Simulation summary

1. monoclinic ZrO2, Au at the Zr position (Au_Zr), net spin moment: 1 μB for charge 0, 0 μB for charge -1: HSE06 hybrid DFT (remark: one charge is never the lowest (negative U); from an extrapolated curve; such values missed their lab check) Franck–Condon shift dFC in charge state 0, from the geometry of charge state -1 1.26 eV, SHR in charge state 0, from the geometry of charge state -1 32
2. BN (space group F-43m), vanadium (V, which isn't a vacancy) on B's site, net spin 2 μB at charge 0 and 3 μB at charge -1: HISS (remark: such values missed their lab check) Franck–Condon shift dFC in charge state 0, from the geometry of charge state -1 0.57 eV, SHR in charge state 0, from the geometry of charge state -1 6.6, effective phonon energy at charge 0, 0/-1 configuration coordinate 75 meV, Franck–Condon shift dFC in charge state -1, from the geometry of charge state 0 0.56 eV, SHR in charge state -1, from the geometry of charge state 0 6.4, effective phonon energy at charge -1, 0/-1 configuration coordinate 74 meV
3. C (space group Fd-3m), O on C's site, net spin 1 μB at charge -1 and 0 μB at charge -2: r2SCAN meta-GGA (remark: one charge would lose its carrier to a band; such values missed their lab check) Franck–Condon shift dFC in charge state -1, from the geometry of charge state -2 0.08 eV, SHR in charge state -1, from the geometry of charge state -2 0.99, effective phonon energy at charge -1, -1/-2 configuration coordinate 80 meV, Franck–Condon shift dFC in charge state -2, from the geometry of charge state -1 0.09 eV, SHR in charge state -2, from the geometry of charge state -1 1.1, effective phonon energy at charge -2, -1/-2 configuration coordinate 88 meV
4. alpha-Al2O3 (space group R-3c, rhombohedral), Ni in an interstitial position (Ni_i), net spin moment: 1 μB for charge +1, 0 μB for charge 0: r2SCAN meta-GGA (remark: such values missed their lab check) Franck–Condon shift dFC in charge state +1, from the geometry of charge state 0 2.22 eV, Franck–Condon shift dFC in charge state 0, from the geometry of charge state +1 2.11 eV
5. alpha-quartz SiO2 (space group P3221), S on O's site next to Zr on Si's site, net spin 0 μB at charge +2 and 1 μB at charge +1, in a metastable form at charge +2: HISS (remark: it has rearranged away from the named sites; a lower electronic state was found; such values missed their lab check) Franck–Condon shift dFC in charge state +2, from the geometry of charge state +1 2.48 eV, Franck–Condon shift dFC in charge state +1, from the geometry of charge state +2 3.89 eV
6. β-Si3N4, Mg–Hf defect pair (Mg_Si–Hf_Si), net spin moment: 1 μB for charge -1, 0 μB for charge -2: HSE06 hybrid DFT (remark: such values missed their lab check) Franck–Condon shift dFC in charge state -1, from the geometry of charge state -2 0.75 eV, SHR in charge state -1, from the geometry of charge state -2 13, effective phonon energy at charge -1, -1/-2 configuration coordinate 47 meV, Franck–Condon shift dFC in charge state -2, from the geometry of charge state -1 0.86 eV, SHR in charge state -2, from the geometry of charge state -1 14, effective phonon energy at charge -2, -1/-2 configuration coordinate 52 meV
7. hexagonal GaN, Cd–Ca defect pair (Cd_Ga–Ca_Ga), total magnetization (μB): 1 for q = -1, 0 for q = -2, metastable minimum for q = -2: HISS (remark: the pair isn't bound at some charges; such values missed their lab check) Franck–Condon shift dFC in charge state -1, from the geometry of charge state -2 0.63 eV, SHR in charge state -1, from the geometry of charge state -2 18, effective phonon energy at charge -1, -1/-2 configuration coordinate 30 meV, Franck–Condon shift dFC in charge state -2, from the geometry of charge state -1 0.67 eV, SHR in charge state -2, from the geometry of charge state -1 18, effective phonon energy at charge -2, -1/-2 configuration coordinate 32 meV
8. 4H-SiC (space group P63mc, hexagonal), vacancy–P defect pair (V_C–P_Si), hk configuration, Si(h) and C(k) sites, total magnetic moment 1 μ_B for q = 0 and 0 μ_B for q = -1: r2SCAN meta-GGA (remark: such values missed their lab check) Franck–Condon shift dFC in charge state 0, from the geometry of charge state -1 0.51 eV, SHR in charge state 0, from the geometry of charge state -1 16, effective phonon energy at charge 0, 0/-1 configuration coordinate 27 meV, Franck–Condon shift dFC in charge state -1, from the geometry of charge state 0 0.53 eV, SHR in charge state -1, from the geometry of charge state 0 13, effective phonon energy at charge -1, 0/-1 configuration coordinate 37 meV
9. bixbyite In2O3 (space group Ia-3, cubic), Te at the O position (Te_O), net spin moment: 1 μB for charge +5, 0 μB for charge +4: DD-r2SCAN (remark: one charge is never the lowest (negative U); it has rearranged away from the named sites; an unsure charge correction; such values missed their lab check) Franck–Condon shift dFC in charge state +5, from the geometry of charge state +4 0.91 eV, SHR in charge state +5, from the geometry of charge state +4 29, effective phonon energy at charge +5, +5/+4 configuration coordinate 27 meV, Franck–Condon shift dFC in charge state +4, from the geometry of charge state +5 1.01 eV, SHR in charge state +4, from the geometry of charge state +5 31, effective phonon energy at charge +4, +5/+4 configuration coordinate 29 meV
10. A-La2O3, interstitial O (O_i), total magnetization (μB): 0 for q = 0, 1 for q = -1, metastable minimum for q = -1: HSE06 hybrid DFT (remark: one charge is never the lowest (negative U); from an extrapolated curve; such values missed their lab check) Franck–Condon shift dFC in charge state -1, from the geometry of charge state 0 0.96 eV, SHR in charge state -1, from the geometry of charge state 0 30
11. rutile (TiO2), Tc at the Ti position (Tc_Ti), net spin moment: 3 μB for charge 0, 2 μB for charge -1: r2SCAN meta-GGA (remark: one charge would lose its carrier to a band; depends on the cell's size; from an extrapolated curve; such values missed their lab check) Franck–Condon shift dFC in charge state -1, from the geometry of charge state 0 0.62 eV, SHR in charge state -1, from the geometry of charge state 0 17
12. monoclinic HfO2, H–Ca defect pair (H_i–Ca_Hf), net spin moment: 1 μB for charge 0, 0 μB for charge -1: r2SCAN meta-GGA (remark: one charge is never the lowest (negative U); from an extrapolated curve; such values missed their lab check) Franck–Condon shift dFC in charge state 0, from the geometry of charge state -1 0.77 eV, SHR in charge state 0, from the geometry of charge state -1 30
13. MgO (space group Fm-3m), Sc on Mg's site, net spin 0 μB at charge +1 and 1 μB at charge 0: HSE06 hybrid DFT (remark: from an extrapolated curve; such values missed their lab check) Franck–Condon shift dFC in charge state 0, from the geometry of charge state +1 1.28 eV, SHR in charge state 0, from the geometry of charge state +1 16
14. β-Ga2O3 (space group C2/m), C on O's site next to a vacancy of O, on the O site with 4 Ga neighbours at a mean 2.01 Å and the O site with 3 Ga neighbours at a mean 1.87 Å, net spin 0 μB at charge +2 and 1 μB at charge +1, in a metastable form at charge +1: DD-r2SCAN (remark: one charge is never the lowest (negative U); from an extrapolated curve; such values missed their lab check) Franck–Condon shift dFC in charge state +1, from the geometry of charge state +2 1.69 eV
15. HfZrO4 (space group Pc), Mg on Hf's site next to a vacancy of O, on the O site with 2 Hf + 1 Zr neighbours at a mean 2.11 Å, net spin 1 μB at charge -1 and 0 μB at charge -2, in a metastable form at charge -2: HSE06 hybrid DFT (remark: such values missed their lab check) Franck–Condon shift dFC in charge state -1, from the geometry of charge state -2 0.97 eV, SHR in charge state -1, from the geometry of charge state -2 26, effective phonon energy at charge -1, -1/-2 configuration coordinate 30 meV, Franck–Condon shift dFC in charge state -2, from the geometry of charge state -1 0.84 eV, SHR in charge state -2, from the geometry of charge state -1 23, effective phonon energy at charge -2, -1/-2 configuration coordinate 28 meV
16. diamond cubic Si, Se–N defect pair (Se_Si–N_Si), net spin moment: 0 μB for charge +1, 1 μB for charge 0: HSE06 hybrid DFT (remark: depends on the cell's size; such values missed their lab check) Franck–Condon shift dFC in charge state +1, from the geometry of charge state 0 0.02 eV, SHR in charge state +1, from the geometry of charge state 0 0.76, effective phonon energy at charge +1, +1/0 configuration coordinate 25 meV, Franck–Condon shift dFC in charge state 0, from the geometry of charge state +1 0.02 eV, SHR in charge state 0, from the geometry of charge state +1 0.72, effective phonon energy at charge 0, +1/0 configuration coordinate 24 meV
17. 2H-AlN, vanadium at the Al position, net spin moment: 2 μB for charge 0, 3 μB for charge -1: r2SCAN meta-GGA (remark: such values missed their lab check) Franck–Condon shift dFC in charge state 0, from the geometry of charge state -1 0.74 eV, SHR in charge state 0, from the geometry of charge state -1 8.4, effective phonon energy at charge 0, 0/-1 configuration coordinate 81 meV, Franck–Condon shift dFC in charge state -1, from the geometry of charge state 0 0.70 eV, SHR in charge state -1, from the geometry of charge state 0 8.5, effective phonon energy at charge -1, 0/-1 configuration coordinate 74 meV
18. Ge-I, Li–vacancy defect pair (Li_i–V_Ge), net spin moment: 2 μB for charge -1, 1 μB for charge -2: HISS (remark: the spin is unsure; from an extrapolated curve; such values missed their lab check) Franck–Condon shift dFC in charge state -1, from the geometry of charge state -2 0.21 eV, SHR in charge state -1, from the geometry of charge state -2 17
19. rhombohedral LaAlO3, vanadium at the Al position, net spin moment: 1 μB for charge +1, 2 μB for charge 0: HSE06 hybrid DFT (remark: such values missed their lab check) Franck–Condon shift dFC in charge state +1, from the geometry of charge state 0 1.02 eV, SHR in charge state +1, from the geometry of charge state 0 22, effective phonon energy at charge +1, +1/0 configuration coordinate 39 meV, Franck–Condon shift dFC in charge state 0, from the geometry of charge state +1 1.04 eV, SHR in charge state 0, from the geometry of charge state +1 23, effective phonon energy at charge 0, +1/0 configuration coordinate 39 meV
20. sinoite (Si2N2O), Cr at the Si position (Cr_Si), net spin moment: 3 μB for charge -3, 4 μB for charge -4: HSE06 hybrid DFT (remark: one charge is never the lowest (negative U); the same atoms are lower as another defect; the spin is unsure; an unsure charge correction; such values missed their lab check) Franck–Condon shift dFC in charge state -3, from the geometry of charge state -4 0.82 eV, SHR in charge state -3, from the geometry of charge state -4 15, effective phonon energy at charge -3, -3/-4 configuration coordinate 43 meV, Franck–Condon shift dFC in charge state -4, from the geometry of charge state -3 0.80 eV, SHR in charge state -4, from the geometry of charge state -3 15, effective phonon energy at charge -4, -3/-4 configuration coordinate 42 meV
21. HfSiO4 (space group I41/amd), La on Hf's site, net spin 2 μB at charge +1 and 1 μB at charge 0: HSE06 hybrid DFT (remark: such values missed their lab check) Franck–Condon shift dFC in charge state +1, from the geometry of charge state 0 0.66 eV, SHR in charge state +1, from the geometry of charge state 0 17, effective phonon energy at charge +1, +1/0 configuration coordinate 26 meV, effective phonon energy at charge 0, +1/0 configuration coordinate 30 meV
22. wurtzite ZnO (space group P63mc), Ga on Zn's site next to a vacancy of O, net spin 0 μB at charge +3 and 1 μB at charge +2, in a metastable form at charge +2: HISS (remark: one charge is never the lowest (negative U); the pair isn't bound at some charges; from an extrapolated curve; such values missed their lab check) Franck–Condon shift dFC in charge state +2, from the geometry of charge state +3 1.09 eV, SHR in charge state +2, from the geometry of charge state +3 55
23. O4 Si1 Zr1 (space group I41/amd, tetragonal), Zr monovacancy (V_Zr), net spin moment: 0 μB for charge -2, 1 μB for charge -3: HSE06 hybrid DFT (remark: a lower electronic state was found; one charge is never the lowest (negative U); such values missed their lab check) Franck–Condon shift dFC in charge state -2, from the geometry of charge state -3 2.65 eV, Franck–Condon shift dFC in charge state -3, from the geometry of charge state -2 4.54 eV